At the r2SCAN+rVV10 level, LiBaSb [P6₃/mmc, hexagonal] shows an average electron effective mass of 0.40 m0.

According to r2SCAN+rVV10, KSnSb [R-3m, rhombohedral] has an average electron effective mass of 0.29 m0.

According to r²SCAN, Sc₂Ge₂O₇ [Fd-3m, cubic] has an average electron effective mass of 2.39 m0.

At the HSE06 with spin-orbit coupling where it matters level, BaAg₂Se₂ [P-3m1, trigonal] (carriers: electrons) shows an average electron effective mass of 0.17 m0.

At the r²SCAN level, Be₄TeO₇ [F-43m, cubic] shows an average electron effective mass of 0.35 m0.

At the r2SCAN+D4 level, BiI2Cl [C2/m] shows an average electron effective mass of 0.39 m0.

According to r2SCAN+rVV10, NbO₂I [Pnma, orthorhombic] has an average electron effective mass of 0.83 m0.

According to r2SCAN+rVV10, GaAlSe₃ [Cc, monoclinic] has an average electron effective mass of 0.24 m0.

According to r²SCAN, ordered BaSe₀.₅S₀.₅ [R-3m, rhombohedral] has an average electron effective mass of 0.44 m0.

According to r²SCAN, CuAlGeSiAs4 [I-4] has an average electron effective mass of 0.50 m0.

At the r²SCAN level, AgAuCl₄ [C2/c, monoclinic] shows an average electron effective mass of 1.26 m0.

At the r²SCAN level, WTeO6 [P21/c] shows an average electron effective mass of 0.51 m0.

According to r²SCAN, Si₂(CN₂)N₂ [Aea2, orthorhombic] has an average electron effective mass of 1.10 m0.

At the r2SCAN+rVV10 level, K₂MnTe₂ [Ibam, orthorhombic] shows an average electron effective mass of 5.82 m0.

According to r2SCAN+rVV10, Rb₂Sn₂O₃ [Pm-3m, cubic] has an average electron effective mass of 0.64 m0.

According to r²SCAN, Li₈SiO₆ [Cm, monoclinic] has an average electron effective mass of 0.64 m0.